First-principles data

LAK on r2SCAN geometries predicts that Ge (Fd-3m) with S on 1.56% of the Ge sites (6.8×10²⁰ cm⁻³) (periodic array of neutral dopants, at the undoped r2SCAN lattice, no spin-orbit coupling, conduction band edge taken at L) (remark: not checked against measurements; its carriers are neither clearly free nor bound) has a position of the Γ conduction-band minimum relative to Ec before doping of 0.032 eV and an energy separation of the Δ valley at 0.81 ΓX from the conduction band edge in the undoped material of 0.301 eV.
TASK on r2SCAN geometries gives GaAlAs2:O (P-4m2, 6.25% of As sites, [O] = 1.4×10²¹ cm⁻³) (ordered alloy, periodic array of neutral dopants, at the undoped r2SCAN lattice, site symmetry mm2, no spin-orbit coupling) (remark: not checked against measurements; another form is close in energy, and other methods may prefer it) a position of the Γ conduction-band minimum relative to Ec before doping of 0.159 eV and a height of the conduction valley at 0.94 of the Γ-to-M distance above the conduction band minimum in the pristine host of 0.352 eV.